Calculated properties

We ran r²SCAN on an arsenic vacancy adjacent to a nitrogen dopant on an arsenic site in ZB GaAs (in the q = -1 charge state) and found that its Bader charge of Ga (one atom 0.9 Å from the defect's centre) is 0.63 e, its Bader charge of Ga (one atom 2.5 Å from the defect's centre) is 0.46 e, its Bader charge of Ga (one atom 2.8 Å from the defect's centre) is 0.86 e, its Bader charge of Ga (one atom 3.0 Å from the defect's centre) is 0.86 e, its Bader charge of Ga (one atom 3.1 Å from the defect's centre) is 0.47 e and its Bader charge of As (one atom 3.1 Å from the defect's centre) is -0.66 e.

We ran ωB97M-V//ωB97X-D3(BJ) on gas-phase negative ion formation via e⁻ + AlHI2 → AlHI⁻ + I (remark: not checked against measurements) and found that its thermochemical threshold energy at 0 K is 1.51 eV.